Within HSE06-D3//r²SCAN+rVV10, As(NMe2)3 adsorbed on α-cristobalite SiO2(101) with 4.9 single silanols per nm² (undissociated, 0.61 molecules/nm²) (remark: the same calculation in r2SCAN+rVV10 missed its lab check) is found to have an adsorption energy (negative if bound) of -1.05 eV.